## TiSi3O8 [Pmmm]
r2SCAN meta-GGA results
remark: without LO-TO splitting
highest zone-center phonon: 948 cm-1

## trigonal InSiS3 [P-31m, trigonal]
HSE06+D3 results
remark: without LO-TO splitting
highest zone-center phonon: 604 cm-1

## orthorhombic Cs2AuAs [Cmcm, orthorhombic], under biaxial strain of +1.5% in the (001) plane, other dimensions fixed
r2SCAN meta-GGA results
remark: without LO-TO splitting
highest zone-center phonon: 196 cm-1

## tetragonal CdSc2O4 [P-42m, tetragonal], cell parameters taken from CdGa2O4
B3LYP results
remark: without LO-TO splitting
highest zone-center phonon: 704 cm-1

## monoclinic In2GeI4 [C2/m, monoclinic], cell parameters taken from In2SnI4
DFT (PBEsol) results
remark: without LO-TO splitting
highest zone-center phonon: 129 cm-1

## monoclinic BaAgAuF6 [C2, monoclinic]
r2SCAN+D3(BJ)-ATM results
remark: without LO-TO splitting
highest zone-center phonon: 602 cm-1

## ZrSc2Pt3Pd3In3 [Imm2]
r2SCAN meta-GGA results
remark: without LO-TO splitting
highest zone-center phonon: 223 cm-1

## monoclinic SO3 (sulfuric anhydride) [P21/c, monoclinic], +0.75% equibiaxial strain in (001)
rVV10 results
remark: without LO-TO splitting
highest zone-center phonon: 1428 cm-1

## hexagonal Ti2S [P63/mmc, hexagonal]
PET-OMAD-S (machine-learned potential) results
remark: without LO-TO splitting
highest zone-center phonon: 368 cm-1

## rhombohedral Sr4SnTe5 [R-3m, rhombohedral]
DFT (PBEsol) results
remark: without LO-TO splitting
highest zone-center phonon: 160 cm-1

## tetragonal Cs2PbCl2At2 [I4/mmm, tetragonal], at a pressure of 1.5 GPa
DFT (PBEsol) results
remark: without LO-TO splitting
highest zone-center phonon: 174 cm-1

## SrBrI [C2/m]
r2SCAN+rVV10 results
remark: without LO-TO splitting
highest zone-center phonon: 155 cm-1

## tetragonal ordered InAs0.75Sb0.25 [P-4m2, tetragonal]
DFT (PBEsol) results
remark: without LO-TO splitting
highest zone-center phonon: 212 cm-1

## tetragonal CuScS2 [I-42d, tetragonal], sheared by +3.38% between the [001] and [110] axes
DFT (PBEsol) results
remark: without LO-TO splitting
highest zone-center phonon: 365 cm-1

## tetragonal Sc3PtIn2 [P4/mmm, tetragonal]
DFT (PBEsol) results
remark: without LO-TO splitting
highest zone-center phonon: 246 cm-1

## Pb2Sn2S3Se [R-3m], -1.5% uniaxial strain along [0001]
MACE-MPA-0 (machine-learned potential) results
remark: without LO-TO splitting
highest zone-center phonon: 240 cm-1

## rhombohedral ordered ZnGa1.5Al0.5O4 [R-3m, rhombohedral]
DFT (PBEsol) results
remark: without LO-TO splitting
highest zone-center phonon: 697 cm-1

## Ca3Hg2Ga [P4/mmm], on the lattice of Ca3Ag2Ga
MACE-MPA-0 (machine-learned potential) results
remark: without LO-TO splitting
highest zone-center phonon: 169 cm-1

## tetragonal CaAgMgSi2 [I-4m2, tetragonal]
HSE06 hybrid DFT results
remark: without LO-TO splitting
highest zone-center phonon: 466 cm-1

## cubic TiNi2Pb [Fm-3m, cubic], cell parameters taken from TiNi2Sn
MACE-MPA-0 (machine-learned potential) results
remark: without LO-TO splitting
highest zone-center phonon: 180 cm-1

## cubic Ca2CdSi [Fm-3m, cubic]
HSE06 hybrid DFT results
remark: without LO-TO splitting
highest zone-center phonon: 188 cm-1

## CdTaN2 [I41/amd]
PET-MAD-S 1.6 (machine-learned potential) results
remark: without LO-TO splitting
highest zone-center phonon: 575 cm-1

## trigonal ordered Ga0.25Al0.75As0.75Sb0.25 [P3m1, trigonal]
HSE06 hybrid DFT results
remark: without LO-TO splitting
highest zone-center phonon: 380 cm-1

## Na2AcLuTe4 [P2/m]
MACE-MPA-0+D3(BJ) (machine-learned potential) results
remark: without LO-TO splitting
highest zone-center phonon: 183 cm-1